{"formula": "SrLaAuTeSe2", "sg": "Cmcm", "xc": "r2SCAN and r2SCAN+rVV10", "ω_LO,max [cm⁻¹]": 189}
{"formula": "Na4GeO4", "sg": "P-1", "xc": "DFT-r2SCAN", "ω_LO,max [cm⁻¹]": 788}
{"formula": "GaBr2 (digallium tetrabromide)", "sg": "Pnna", "xc": "r2SCAN and r2SCAN+rVV10", "ω_LO,max [cm⁻¹]": 294}
{"formula": "CaF6MgNi", "sg": "P-31c", "xc": "r2SCAN+U and HSE06", "ω_LO,max [cm⁻¹]": 561}
{"formula": "CrLa2O7Sb", "sg": "Imma", "xc": "r2SCAN+U and HSE06", "ω_LO,max [cm⁻¹]": 700}
{"formula": "BaCrLaO4", "sg": "I4mm", "xc": "r2SCAN+U and HSE06", "ω_LO,max [cm⁻¹]": 679}
{"formula": "NaSr3TaO6", "sg": "R-3c", "xc": "DFT-r2SCAN", "ω_LO,max [cm⁻¹]": 644}
{"formula": "Bi12GeO20", "sg": "I23", "xc": "DFT-r2SCAN", "ω_LO,max [cm⁻¹]": 687}
{"formula": "LaTiNbO6", "sg": "C2", "xc": "DFT-r2SCAN", "ω_LO,max [cm⁻¹]": 799}
{"formula": "EuHCl", "sg": "P4/nmm", "xc": "r2SCAN and HSE06", "ω_LO,max [cm⁻¹]": 1050}
{"formula": "Ge8Se7S", "sg": "P-1", "xc": "r2SCAN and r2SCAN+rVV10", "ω_LO,max [cm⁻¹]": 291}
{"formula": "YOF", "sg": "Pnma", "xc": "DFT-r2SCAN", "ω_LO,max [cm⁻¹]": 635}
{"formula": "ordered Ba1.5Sr0.5NF", "sg": "Cm", "xc": "DFT-r2SCAN", "ω_LO,max [cm⁻¹]": 451}
{"formula": "LuO4W", "sg": "P2/c", "xc": "r2SCAN+U and HSE06", "ω_LO,max [cm⁻¹]": 828}
{"formula": "InPS2Se2", "sg": "C2", "xc": "r2SCAN and r2SCAN+rVV10", "ω_LO,max [cm⁻¹]": 563}
{"formula": "B2Ba2MnO6", "sg": "R-3m", "xc": "r2SCAN+U and HSE06", "ω_LO,max [cm⁻¹]": 1331}
{"formula": "B2BeNa2O5", "sg": "C2/c", "xc": "DFT-r2SCAN", "ω_LO,max [cm⁻¹]": 1517}
{"formula": "MgO4Ru", "sg": "P2/c", "xc": "PBEsol+U", "ω_LO,max [cm⁻¹]": 760}
{"formula": "Ag3CrF6", "sg": "R-3c", "xc": "r2SCAN+U and HSE06", "ω_LO,max [cm⁻¹]": 582}
{"formula": "CaO5Ti2", "sg": "Pbam", "xc": "DFT-r2SCAN", "ω_LO,max [cm⁻¹]": 833}
{"formula": "GaP3O9", "sg": "Cc", "xc": "DFT-r2SCAN", "ω_LO,max [cm⁻¹]": 1342}
{"formula": "Tl2Fe(SO4)2·6H2O", "sg": "P21/c", "xc": "r2SCAN+U and HSE06", "ω_LO,max [cm⁻¹]": 3531}
{"formula": "BiMgO3", "sg": "R-3", "xc": "DFT-r2SCAN", "ω_LO,max [cm⁻¹]": 632}
{"formula": "B6BrCs3H12Se4", "sg": "P6_3mc", "xc": "DFT-r2SCAN", "ω_LO,max [cm⁻¹]": 2550}